* Ba$_{2}$HfTiO$_{6}$ (space group No. 99), Al$_{\mathrm{Ti}}$ defect, in the growth that favours it most: r2SCAN with HSE06 band edges formation energy with Fermi level at valence band top (charge 0) 1.47 eV
* double perovskite Ba$_{2}$TmNbO$_{6}$, W$_{\mathrm{Nb}}$ defect, in the growth that favours it most: r2SCAN with HSE06 band edges (remark: further charges may be stable) formation energy with Fermi level at valence band top (charge +1) -3.61 eV, formation energy with Fermi level at valence band top (charge 0) -0.04 eV, formation energy with Fermi level at valence band top (charge -1) 4.57 eV
* BaZn$_{2}$Si$_{2}$O$_{7}$ (space group No. 63), La$_{\mathrm{Ba}}$ defect, in the growth that favours it most: r2SCAN with HSE06 band edges (remark: further charges may be stable) formation energy with Fermi level at valence band top (charge +1) -2.60 eV
* BaCaGa$_{4}$O$_{8}$ (space group No. 44), La$_{\mathrm{Ba}}$ defect, in the growth that favours it most: r2SCAN with HSE06 band edges (remark: further charges may be stable) formation energy with Fermi level at valence band top (charge +1) -2.73 eV
* Cu2ZnSiS4 (space group Pmn21), Mg on Cu's site, in the growth that favours it most: r2SCAN with HSE06 band edges formation energy with Fermi level at valence band top (charge -1) 4.78 eV
* zircon-type ScPO4 (space group I41/amd), S on O's site, in the growth that favours it most: r2SCAN with HSE06 band edges formation energy with Fermi level at valence band top (charge +3) -1.31 eV
* Ge$_{4}$SeS$_{3}$ (space group No. 2), Fe$_{\mathrm{Ge}}$ defect, site 2i at 0.38 0.25 0.88, in the growth that favours it most: r2SCAN+rVV10 with HSE06 band edges (remark: further charges may be stable) formation energy with Fermi level at valence band top (charge 0) 0.88 eV, formation energy with Fermi level at valence band top (charge -1) 2.00 eV, formation energy with Fermi level at valence band top (charge -2) 3.43 eV, formation energy with Fermi level at valence band top (charge -3) 4.91 eV, formation energy with Fermi level at valence band top (charge -4) 6.83 eV
* In$_{2}$AlN$_{3}$ (space group No. 36), In$_{\mathrm{Al}}$ defect, in equilibrium with the phases into which the crystal would decompose: r2SCAN with HSE06 band edges formation energy with Fermi level at valence band top (charge 0) 0.41 eV
* BaGa$_{2}$Si$_{2}$O$_{8}$ (space group No. 15), H$_{\mathrm{i}}$ defect, in the growth that favours it most: r2SCAN with HSE06 band edges formation energy with Fermi level at valence band top (charge 0) 2.19 eV
* SrSc$_{2}$O$_{4}$ (strontium scandate) (space group No. 62), Sc$_{\mathrm{i}}$ defect, in the growth that favours it most: r2SCAN with HSE06 band edges formation energy with Fermi level at valence band top (charge +1) 1.79 eV
* wollastonite-1A (calcium metasilicate), O$_{\mathrm{i}}$ defect, in the growth that favours it most: r2SCAN with HSE06 band edges formation energy with Fermi level at valence band top (charge +2) 0.67 eV
* orthorhombic Y$_{2}$TiO$_{5}$, Al$_{\mathrm{Ti}}$ defect, in the growth that favours it most: r2SCAN with HSE06 band edges formation energy with Fermi level at valence band top (charge 0) 1.53 eV